crystal  space group  theory  remark  mixing energy relative to Fr₂NaGaF₆ and Fr₂NaGaCl₆ in the Fm-3m structure [meV/atom]
tetragonal Fr₂NaGaClF₅  I4mm  r²SCAN  doubtful: the cell and its end members may not have kept one structure  49.33
Fr2NaGaCl3F3  Fmm2  GGA-PBEsol  doubtful: the cell and its end members may not have kept one structure  49.54